First-principles data

Crystal	Space group	Case	Theory	Remark	Result
baddeleyite-type hafnia	-	complex formed by a Ba atom occupying a Hf lattice site and a F atom occupying an O lattice site, O sublattice position coordinated by 3 Hf atoms, mean separation 2.08 Å, total spin magnetization 1 μB (charge state -2), 0 μB (charge state -3)	r2SCAN meta-GGA	it has rearranged away from the named sites; one charge is never the lowest (negative U); one charge would lose its carrier to a band; the host also self-traps holes; such values missed their lab check	free-to-bound emission linewidth at 0 K (hole capture in charge state -3) 0.47 eV
silicon	-	complex formed by a substitutional In impurity and a Fe interstitial, overall spin moment 4 μB when the defect charge is +1, 3 μB when it is 0	HISS	such values missed their lab check	free-to-bound emission linewidth at 0 K (electron capture in charge state +1) 0.10 eV; free-to-bound emission linewidth at 0 K (hole capture in charge state 0) 0.10 eV
A-lanthana	-	interstitial O, net spin moment: 0 μB for charge 0, 1 μB for charge -1, metastable defect configuration for charge -1	HISS	one charge is never the lowest (negative U); the host also self-traps holes; such values missed their lab check	free-to-bound emission linewidth at 0 K (hole capture in charge state -1) 0.49 eV
alpha-quartz SiO2	P3221	Ga on Si's site next to Zr on Si's site, net spin 1 μB at charge 0 and 0 μB at charge -1	HSE06 hybrid DFT	the pair isn't bound at some charges; such values missed their lab check	free-to-bound emission linewidth at 0 K (electron capture in charge state 0) 0.66 eV
baddeleyite (zirconium dioxide)	-	C atom occupying an O lattice site, on O bonded to 3 Zr at 2.09 Å on average, magnetization 2 μB per cell at charge +2 and 1 μB per cell at charge +1, not the lowest-energy form at charge +2	DD-r²SCAN	one charge is never the lowest (negative U); the host also self-traps holes; such values missed their lab check	free-to-bound emission linewidth at 0 K (hole capture in charge state +1) 0.54 eV
4H-silicon carbide	P63mc	complex formed by a Cl atom occupying a C lattice site and a vacancy on the Si sublattice, hk configuration, C(h) and Si(k) sites, total magnetic moment 1 μ_B for q = 0 and 0 μ_B for q = -1	DD-r²SCAN	such values missed their lab check	free-to-bound emission linewidth at 0 K (electron capture in charge state 0) 0.42 eV; free-to-bound emission linewidth at 0 K (hole capture in charge state -1) 0.38 eV
sapphire (aluminum oxide)	-	As atom occupying an O lattice site, overall spin moment 1 μB when the defect charge is +4, 0 μB when it is +3	DD-r²SCAN	it has rearranged away from the named sites; an unsure charge correction; such values missed their lab check	free-to-bound emission linewidth at 0 K (electron capture in charge state +4) 0.54 eV; free-to-bound emission linewidth at 0 K (hole capture in charge state +3) 0.68 eV
aluminum nitride	-	Mn atom occupying an Al lattice site, overall spin moment 3 μB when the defect charge is +1, 4 μB when it is 0	r2SCAN meta-GGA	such values missed their lab check	free-to-bound emission linewidth at 0 K (electron capture in charge state +1) 0.60 eV